Calculated properties

formula & symmetry & case & theory & remark & quadrupolar coupling constant of ⁹¹Zr [MHz] & quadrupole asymmetry parameter \\
\hline
HfZrO4 & Pc & W on Hf's site next to a vacancy of O, polar orthorhombic phase, Hf and Zr in alternate (001) planes, charge +1, spin 1/2, on the O site with 2 Hf and 2 Zr at a mean 2.19 Å, about C1 symmetry, nucleus: Zr with 7 O at 2.02 to 2.27 Å, 3.44 Å from the atom with the most spin & hybrid DFT (HSE06) & not checked against measurements; the sign means little, as η is near 1 & -20.0 & 1 \\
monoclinic ZrO₂ & - & Tc(Zr), charge 0, spin 3/2, about C1 symmetry, nucleus: Zr with 7 O at 2.05 to 2.26 Å, 3.19 Å from the atom with the most spin & hybrid DFT (HSE06) & not checked against measurements & -20.0 & 0.37 \\